Calculations on Li2TaSe2 [P-4m2] with PBEsol yield a density of 5.910 g/cm³, a mean distance to the nearest neighbour of 2.553 Å, a lattice constant a of 3.830 Å, a lattice constant c of 6.757 Å and a mean distance from the Ta site to its 4 nearest neighbours of 2.552 Å.
With PBEsol, we obtain for rutile VO2 a density of 4.791 g/cm³, a mean distance to the nearest neighbour of 1.903 Å, a lattice constant a of 4.529 Å, a lattice constant c of 2.803 Å and a mean distance from the V site to its 6 nearest neighbours of 1.907 Å. When VO2 (P42/mnm) is measured, the density is 4.67 g/cm³ (rutile) and a = 4.555, c = 2.851 Å (rutile, metallic phase, above 340 K).